First-principles data

Q: What does LDA give for HfSn4S4Se6 (P3m1, #156) ((0001) biaxial strain, ε = +2%)?
A: The energy relative to the unstrained cell is 7.137 meV/atom and the mean in-plane stress, positive in tension is 2.494 GPa.

Q: What does N12 give for ZnSc2GeN4 (I-42m, #121)?
A: The volume is 12.7 Å³ per atom.

Task: estimate the HSE06 result for a sheet of InSiTe3 (+1.5% biaxial strain in its plane).
Answer: electron affinity 4.33 eV

Q: What does mTASK give for SrPbCl6 (R-3m, #166) (remark: doubtful)?
A: The hole mass (harmonic mean over directions) is 0.847 m_e.